| compound | space group | system | theory | result |
|---|---|---|---|---|
| LiSrGaN2 | P21/c | - | HSE06 | calculated min. direct gap 3.12 eV |
| Cl2 Ge2 Se3 | Imm2 | - | a fit to the RPA's screening (on r2SCAN's bands) | range-separation parameter μ 1.18 Å⁻¹ |
| rock-salt ThC | Fm-3m | (100) surface | r2SCAN+rVV10 | electron work function 2.93 eV |
| TlSbSeS | F-43m | - | PBE | theoretical density 6.56 g cm⁻³; energy relative to the most stable decomposition products 29 meV per atom; cohesive energy (E_coh) 2.91 eV per atom |